Hf2Cu2Ga (101) surface [No. 127], 13.2 Å film; HSE06 hybrid DFT; work function: 3.61 eV
InAl5P6 [No. 21], neutral P on the Al site (site 2 of 3), 24-atom cell; r2SCAN meta-GGA; mean outward shift of the defect site's first shell of neighbours: 0.018 Å; largest shift of a host atom: 0.052 Å
Ti2InN MAX phase (11-20) surface, 7.6 Å film; optPBE-vdW; work function: 3.78 eV
In4AlAs2Sb3 (100) surface [No. 44], 6.6 Å film; EV93; electron affinity: 4.05 eV
YCu4P2 [P42/mnm], (001) surface, 7.5 Å film; HISS (remark: doubtful: it includes the strain energy of another functional's geometry); surface energy: 1.25 J/m²
Sn7GeSi6 [No. 160]; r2SCAN meta-GGA; density of states within about 0.4 eV of the Fermi level: 0.131 states/eV per atom
MoPt7N16 [P-1], far pair; r2SCAN meta-GGA (remark: doubtful: the moment doesn't fit the electron count, so bands are partly filled on this k-mesh); net spin moment of the cell: 4.631 μB; largest spin moment on one atom: 1.563 μB
MnBiS2Br (100) surface [No. 12], 18.7 Å film; PBEsol+DMFT (remark: not the ground state); largest lasting moment of a d shell in the paramagnet: 4.847 μB; largest instantaneous moment of a d shell: 4.863 μB
CaLa9Y2 [No. 123]; DFT (PBEsol); density of states within about 0.4 eV of the Fermi level: 1.479 states/eV per atom
NdH2O2Cl [P21/m], (010) surface, 5.7 Å film; DFT (PBEsol); surface energy: 0.68 J/m²
trirutile NiTa2O6 (001) surface, 9.0 Å film; DFT (PBEsol); largest spin moment on one atom: 1.511 μB
ordered ZnS0.5Te0.5 [No. 8]; r²SCAN0; calculated widest gap near the Fermi level: 2.166 eV; calculated gap between filled and empty levels: 2.166 eV [lab value: ZnS0.5Te0.5 (alloy): band gap = 2.36 eV]
ZrB12 (001) surface [No. 225], 11.0 Å film; DFT (PBEsol); density of states within about 0.2 eV of the Fermi level: 0.168 states/eV per atom
SrAuP [No. 187], Ag atom occupying a Sr lattice site (site 1 of 2), 1 in 12; HSE06 hybrid DFT (remark: doubtful: it includes the strain energy of another functional's geometry); substitution energy: 3.23 eV
C15 TiCo2 [No. 227]; DFT-LDA; density of states within about 0.4 eV of the Fermi level: 1.402 states/eV per atom
CoCrFeO4 [Imma]; r2SCAN meta-GGA (remark: not the ground state); density of states within about 0.4 eV of the Fermi level: 0.232 states/eV per atom; spin polarisation near the Fermi level: -27.74 %; largest spin moment on one atom: 3.864 μB
Ca6PdSb2 [P-62m], Bi substituting for Sb, 1 in 6; rMS-RPBEl; density of states within about 0.4 eV of the Fermi level: 0.572 states/eV per atom
Mn6Fe3CoGe6 [No. 149]; MACE-MPA-0 (machine-learned potential); shear modulus (Hill average): 58.74 GPa; Young's modulus (Hill average): 148.2 GPa; highest zone-centre vibration of the computed cell: 310.2 cm⁻¹; energy of mixing from Mn3Fe2Ge3 and Mn3Co2Ge3 in the P63/mcm structure: 1.580 meV/atom; Poisson's ratio (Hill average): 0.261; longitudinal speed of sound in a polycrystal: 4.833 km/s
Hf2TaS4Se2 [No. 2]; rev-vdW-DF2; density of states within about 0.4 eV of the Fermi level: 0.305 states/eV per atom
LiLuF4 [I41/a]; PET-MAD-S 1.6 (machine-learned potential); formation energy: -4.04 eV per atom
YSc4AlN6 [C2/m], neutral Sc vacancy (site 2 of 2), 36-atom cell, from the pure elements; HSE06 hybrid DFT (remark: doubtful: it includes the strain energy of another functional's geometry); formation energy: 10.74 eV
ScAgZn2 [F-43m], (110) surface, 11.3 Å film; MS-B86bl; work function: 3.87 eV
Fe4Pt4Ni [I4/mmm]; OFR2; density of states within about 0.2 eV of the Fermi level: 0.977 states/eV per atom; spin polarisation near the Fermi level: -55.30 %; largest spin moment on one atom: 2.912 μB
Fe2Co (110) surface [No. 139], 4.0 Å film; r2SCAN meta-GGA; work function: 4.73 eV